Simulation summary

Crystal, Space group, Method, Result
Ir2Zr, Fd-3m, r2SCAN, CIELAB lightness 87; a* value -4; b* 1; CIELAB chroma C* 4
RuCdLiF6, P-31c, r2SCAN, density-of-states mass of conduction electrons 25 m_e; Nc at room temperature 3.1e+21 cm⁻³; energy separation to the next conduction band of the same spin 0.00 eV; E_CBM(opposite spin) − E_CBM 1.20 eV; effective hole mass 17 m_e; hole DOS mass mdh 14 m_e
Sr8As5Te, I-4, r2SCAN+rVV10, tellurium 5p occupation number per atom 5.3; occupied Te 5p band center relative to the Fermi level -2.38 eV
MnBO3, R-3, r2SCAN+U, B/G 1.98; longitudinal acoustic velocity 8.11 km/s; speed of sound (transverse waves) 4.46 km/s; average elastic wave velocity vm 4.97 km/s; T_Debye 707 K; minimum lattice contribution to the thermal conductivity 2.2 W/(m·K)